Simulation summary

## melt-quenched amorphous 52.7Al2O3·26BaO·21.4HfO2
r²SCAN+rVV10 results
remark: a learned potential made the glass; this method failed its lab check; its conductivities tend to be low
thermal conductivity (Allen-Feldman, 300 K): 0.782 W m⁻¹ K⁻¹
heat diffusivity at 300 K: 0.369 mm²/s

## a-Hf-Si-Al-O-N (cation ratio Hf:Si:Al = 55:34:11, N/(N+O) = 0.5)
r²SCAN+rVV10 results
remark: a learned potential made the glass; this method failed its lab check; its conductivities tend to be low
thermal conductivity (Allen-Feldman, 300 K): 0.702 W m⁻¹ K⁻¹
heat diffusivity at 300 K: 0.305 mm²/s

## melt-quenched amorphous B15C61H24 (2.814 g/cm3)
r²SCAN+rVV10 results
remark: a learned potential made the glass; the glass is under strong stress; this method failed its lab check; its conductivities tend to be low
thermal conductivity (Allen-Feldman, 300 K): 1.94 W m⁻¹ K⁻¹
heat diffusivity at 300 K: 0.893 mm²/s

## melt-quenched amorphous 49.3La2O3·28.4SiO2·22.4ZrO2
r²SCAN+rVV10 results
remark: a learned potential made the glass; this method failed its lab check; its conductivities tend to be low
thermal conductivity (Allen-Feldman, 300 K): 0.682 W m⁻¹ K⁻¹
heat diffusivity at 300 K: 0.324 mm²/s

## melt-quenched amorphous Ga18As22S60
r²SCAN+rVV10 results
remark: a learned potential made the glass; this method failed its lab check; its conductivities tend to be low
thermal conductivity (Allen-Feldman, 300 K): 0.231 W m⁻¹ K⁻¹
heat diffusivity at 300 K: 0.156 mm²/s

## amorphous Hf55Ti30Y15 oxide
r²SCAN+rVV10 results
remark: a learned potential made the glass; this method failed its lab check; its conductivities tend to be low
thermal conductivity (Allen-Feldman, 300 K): 0.865 W m⁻¹ K⁻¹
heat diffusivity at 300 K: 0.339 mm²/s

## melt-quenched amorphous As37Te29Se34
r²SCAN+rVV10 results
remark: a learned potential made the glass; this method failed its lab check; its conductivities tend to be low
thermal conductivity (Allen-Feldman, 300 K): 0.135 W m⁻¹ K⁻¹
heat diffusivity at 300 K: 0.105 mm²/s

## melt-quenched amorphous Si43N29H28 (2.331 g/cm3)
r²SCAN+rVV10 results
remark: a learned potential made the glass; this method failed its lab check; its conductivities tend to be low
thermal conductivity (Allen-Feldman, 300 K): 0.769 W m⁻¹ K⁻¹
heat diffusivity at 300 K: 0.407 mm²/s

## melt-quenched amorphous 89TiO2·11SiO2
r²SCAN+rVV10 results
remark: a learned potential made the glass; this method failed its lab check; its conductivities tend to be low
thermal conductivity (Allen-Feldman, 300 K): 1.10 W m⁻¹ K⁻¹
heat diffusivity at 300 K: 0.439 mm²/s

## amorphous Ge34Te45Se21
r²SCAN+rVV10 results
remark: a learned potential made the glass; this method failed its lab check; its conductivities tend to be low
thermal conductivity (Allen-Feldman, 300 K): 0.141 W m⁻¹ K⁻¹
heat diffusivity at 300 K: 0.113 mm²/s

## melt-quenched amorphous HfO0.839N0.774
r²SCAN+rVV10 results
remark: a learned potential made the glass; this method failed its lab check; its conductivities tend to be low
thermal conductivity (Allen-Feldman, 300 K): 0.844 W m⁻¹ K⁻¹
heat diffusivity at 300 K: 0.342 mm²/s

## melt-quenched amorphous 41.8Al2O3·41.1SrO·17HfO2
r²SCAN+rVV10 results
remark: a learned potential made the glass; this method failed its lab check; its conductivities tend to be low
thermal conductivity (Allen-Feldman, 300 K): 0.805 W m⁻¹ K⁻¹
heat diffusivity at 300 K: 0.366 mm²/s